{"formula": "cubic tungsten (W)", "sg": "#223", "case": "substitutional Ru impurity, most stable of the symmetry-inequivalent sites", "xc": "r2SCAN", "q_Bader(Ru) [e]": -1.00, "atomic magnetic moment of ruthenium [Bohr magnetons]": 0.0, "relaxation volume [Å3]": -2.8, "shortest Ru-W interatomic distance [Å]": 2.81}
{"formula": "rutile tin dioxide", "case": "vacancy–H defect pair (V_O–Hᵢ), charge +1, atom: Sn with 5 O at 2.03 to 2.06 Å and 1 H at 2.12 Å, 2.1 Å from the defect", "xc": "PBEsol ΔSCF on r2SCAN geometries", "remark": "such values missed their lab check, which had only other elements; the H fills the vacancy", "Sn 3d core-level shift relative to the perfect crystal [eV]": 0.55}
{"formula": "bare Cu(111) slab", "case": "tetrakis(dimethylamido)titanium adsorbed, A = 0.88 nm² per cell", "xc": "rev-vdW-DF2//r2SCAN+rVV10", "remark": "this method missed its lab check on desorption; crowded by its periodic images", "E_ads of the molecule (negative = bound) [eV]": -0.97}
{"formula": "gaseous Mn2(CO)10 in the saturated vapor over solid Mn2(CO)10", "case": "molecular crystal, space group C2/c, Z = 2 in the primitive cell", "xc": "PBE0-D4//rev-vdW-DF2", "remark": "the same calculation in rev-vdW-DF2 missed its lab check on differences between like compounds; melting and decomposition are ignored; this method overstates metal-organics' vapor pressures, on average over tenfold", "vapour-phase mole fraction at the temperature where the vapour pressure reaches 1 Torr": 1}
{"formula": "the gas-phase ligand exchange HfCl4 + Si2H6 → HfHCl3 + SiH3SiH2Cl", "xc": "ωB97X-D3(BJ)", "ΔS of reaction at 1 bar and 298 K [J/(mol K)]": 29.2, "ZPE contribution to the enthalpy of reaction [kJ mol⁻¹]": -1.2}
{"formula": "slab model of the tetragonal Hf₀.₅Zr₀.₅O₂ (112) surface (P42/nmc, free-standing, 8 cation layers)", "case": "uncapped, strained -3% along both in-plane axes, Hf and Zr each occupying every other cation plane, face indexed on a 3.6 × 3.6 × 5.2 Å lattice", "xc": "r2SCAN+rVV10", "remark": "not checked against measurements; the film left that phase as it relaxed, and what it became depends on the search", "mean QTAIM charge of the cations in cation plane 1 from the surface (top and bottom averaged) [e]": 2.60, "mean QTAIM charge of the cations in cation plane 2 from the surface (top and bottom averaged) [e]": 2.64, "mean QTAIM charge of the cations in cation plane 3 from the surface (top and bottom averaged) [e]": 2.67, "mean QTAIM charge of the cations in cation plane 4 from the surface (top and bottom averaged) [e]": 2.67}
{"formula": "gaseous WSF", "case": "name: fluorosulfidotungsten", "xc": "r2SCAN-D4//ωB97X-D3(BJ)", "remark": "not checked against measurements", "vertical ionisation energy (VIE) [eV]": 9.18, "adiabatic ionization potential [eV]": 8.40, "vertical electron affinity (VEA) [eV]": 1.56}
{"formula": "wurtzite AlN", "sg": "P63mc", "case": "vacancy of Al, charge -1, spin 1, about Cs symmetry, nucleus: N with 3 Al at 1.87 to 1.89 Å, with the most spin, mean of 2 alike", "xc": "DD-PBE0 on HSE06 geometries", "¹⁴N isotropic hyperfine coupling constant [MHz]": 14.3, "dipolar hyperfine coupling T of ¹⁴N (A∥ = A_iso + 2T) [MHz]": 17.8, "¹⁴N nuclear quadrupole coupling constant [MHz]": 5.14, "Voronoi spin population of the atom [electrons]": 0.776}